First-principles data

LaZnAlC2 [P3m1], temperature: 300 | Boltzmann equation in PET-MAD, on a structure that the potential relaxed and DFT didn't | MLIP-BTE fraction of phonon thermal conductivity arising from intermode tunneling at room temperature 1.25 % | 4-phonon scattering normalised by total scattering for heat-transporting modes at room temperature (phonon Boltzmann equation, MLFF) 4.3 % | phonon mean free path at 50% cumulative lattice thermal conductivity at room temperature (BTE, machine-learning potential) 56.9 nm | MLIP lattice thermal conductivity in the a direction at room temperature from the phonon BTE 10.55 W m⁻¹ K⁻¹ | phononic thermal conductivity κ_ph parallel to the crystallographic b axis at room temperature from the BTE with a machine learning potential (MLP) 10.55 W m⁻¹ K⁻¹ | c-axis κ_lat at room temperature from Boltzmann transport with a machine-learned force field 8.23 W m⁻¹ K⁻¹
MgCdZn2Te4 [I-42m] | r2SCAN with spin-orbit coupling | CBM k-linear spin-splitting strength (r2SCAN+SOC) 0.04 eV Å | r2SCAN Rashba fraction of the CBM spin texture 0.00 % | ΔE_valley (VBM, r2SCAN) 0.000 meV
MgAl3NOF12 [No. 1] | r2SCAN+rVV10 | mass per unit volume 3.02 g/cc | energy above the lowest-energy combination of other phases -12 meV/atom | cohesive energy per atom 5.09 eV atom⁻¹
CaLaAgSb2 [No. 36] | r2SCAN | average volume per atom 31 Å³ per atom
Cu2AlRhO4 [P-3m1] | r2SCAN+U | highest Γ-point phonon frequency without LO–TO splitting 767 cm^-1 | ratio of strongest-line to total infrared intensity (I_max/I_tot) 31 % | I_IR of the most intense line 1482 km/mol per formula unit | volume-normalised total infrared band strength 54.66 km/mol per Å³
Li3Mn3Sn2 [No. 164], (0001) face | r2SCAN | work function 3.7 eV
ZnBe2O3 [Cmc21], (310) surface | r2SCAN | surface energy σ 1.4 J/m2
Rb6CaF8 [No. 225] | r2SCAN | net magnetization 0.0 Bohr magnetons per atom
Ca7YPd8 [No. 221], (111) face | r2SCAN | surface energy σ 0.9 J/m2
Mn3Al [No. 139] | r2SCAN | largest atom-resolved magnetic moment 3.61 Bohr magnetons | μ_0M_s 0.44 T | absolute spin polarisation at the Fermi level 79 % | energy change from FM to the most stable non-FM ordering -146 meV per magnetic atom
SnGeTe2 [No. 8] | r2SCAN | calculated direct gap E_g^dir 0.64 eV
Hf3Be4C5 [No. 166] | r2SCAN | unscreened plasma frequency ω_p from the r²SCAN functional 3.09 eV | r2SCAN resistivity of a square wire of width 8 nm at room temperature 60.3 micro-ohm cm | r2SCAN electron-phonon resistivity at 77 K in the Ziman approximation 7.21 micro-ohm cm | Drude relaxation time at room temperature (r2SCAN) 9.2 fs | phonon-limited TCR at room temperature 0.410 % per K | resistivity anisotropy ρ_max/ρ_min (r2SCAN) 7.46